Compound  Case  Method  Remark  Result
Ir(CH2CHCH2)3_ads → Ir(CH2CHCH2)2_ads + CH2CHCH2_ads on the Ir(111) slab (areal density of preadsorbed CH2CHCH2 = 3.1 nm⁻²)  1.61 nm² cell  RPBE//rev-vdW-DF2  any barrier to entering the layer is left out  energy of the transition state relative to the gas-phase reactant 2.19 eV
Hf(NH3)Br* dissociation to Hf(NH3)* + Br* on the HfN(100) surface exposing both Hf and N  -  RPBE//rev-vdW-DF2  -  activation barrier from the adsorbed reactant 0.51 eV
NH3 adsorbed on the Ru(10-15) surface with 1.8 preadsorbed acetylacetonate ligands per nm²  1.69 nm² cell, acac: acetylacetonate  optB88-vdW//rev-vdW-DF2  the same calculation in rev-vdW-DF2 missed its lab check on clean surfaces  adsorption energy (negative if bound) -1.59 eV
aqueous cleavage of the Si-O bond of SiF-O at a corner of the prism Si6O9, on the edge between its two triangles, whose other corners bear H (a cluster model of SiO2) by HF2⁻  3 further explicit waters, etchant at 1 mol/L, associative path  ωB97M-V/SMD//B3LYP-D4  this method missed its lab check  Gibbs energy of the fourth transition state relative to the separated reactants (Si-O breaks, 25 °C) 1.4 kJ/mol; Gibbs energy of the product complex relative to the separated reactants (25 °C) -26.6 kJ/mol
gas-phase dissociative ionization e⁻ + TeCl(OSiMe3) → TeCl⁺ + OSiMe3 + 2 e⁻  -  ωB97M-V//ωB97X-D3(BJ)  not checked against measurements  thermochemical threshold energy at 0 K 11.68 eV
adsorbate-free α-Al2O3(0001)  etch step CF3I(g) → CF3 (on 1 O) + I (on 1 Al), with the surface's O-Al and O-Al formed (CF3I breaking its C-I bond), 1.37 nm² cell  transition-state theory on HSE06-D3(BJ)//r2SCAN+rVV10  not checked against measurements; the saddle may be that of another motion  log10 of the rate of crossing the barrier in s⁻¹ (from the gas at 1 Torr, per free site, 25 °C) -23.0; log10 of the rate of crossing the barrier in s⁻¹ (from the gas at 1 Torr, per free site, 250 °C) -12.5; log10 of the rate of crossing the barrier in s⁻¹ (from the gas at 1 Torr, per free site, 600 °C) -6.7; log10 of the rate constant of crossing the barrier in s⁻¹ (from the adsorbed state, 25 °C) -22.9; log10 of the rate constant of crossing the barrier in s⁻¹ (from the adsorbed state, 250 °C) -7.6; log10 of the rate constant of crossing the barrier in s⁻¹ (from the adsorbed state, 600 °C) 0.5
Cu(hfac)2 adsorbed on Al/Cu-terminated θ-CuAl2(101)  hfac: hexafluoroacetylacetonate  RPBE//rev-vdW-DF2  the same calculation in rev-vdW-DF2 missed its lab check on binding energies; a bond is so stretched that an adsorbate may be little more than its pieces; some starts fell apart, so it may be short-lived  harmonic free energy of adsorption at 10 Pa (200 °C) -0.20 eV; harmonic free energy of adsorption at 10 Pa (300 °C) 0.09 eV; harmonic free energy of adsorption at 10 Pa (400 °C) 0.38 eV
gas-phase reaction GeCl4 + CH3CH(CH3)OH → GeCl3OCH(CH3)2 + HCl  -  transition-state theory with Eckart tunneling on PW6B95-D3(BJ)//ωB97X-D3(BJ)  the same calculation in ωB97M-V missed its lab check on rates  log10 of the rate constant in cm³ molecule⁻¹ s⁻¹ (100 °C, high-pressure limit) -24.0; log10 of the rate constant in cm³ molecule⁻¹ s⁻¹ (200 °C, high-pressure limit) -22.1; log10 of the rate constant in cm³ molecule⁻¹ s⁻¹ (300 °C, high-pressure limit) -20.9; log10 of the rate constant in cm³ molecule⁻¹ s⁻¹ (400 °C, high-pressure limit) -20.0